Computed values

formula; space group; functional; result
Ba3Zn3(TeO6)(PO4)2; P321; hybrid DFT (HSE06); calculated Eg 5.05 eV
GdIO; #59; DFT (PBE); volume 31.0 Å^3/atom
CaF5Ti; #15; r2SCAN+U; "maximum spin polarization of the current over all directions 0.0 %; largest altermagnetic band splitting 0.00 eV; average altermagnetic (AM) splitting of opposite-spin bands 0.000 eV; energy of the lowest non-altermagnetic order relative to the lowest altermagnetic order -2.0 meV per magnetic atom"
BBe2F2HO3; #3; hybrid DFT (HSE06); volume 10.5 Å^3/atom